crystal & symmetry & method & incompressibility [GPa] \\
\hline
TiSnSi$_{2}$O$_{8}$ & #47 & SevenNet-0 (machine-learned potential) & 224 \\
ZrTi$_{3}$Si$_{4}$ & #9 & PET-MAD-S 1.6 (machine-learned potential) & 136 \\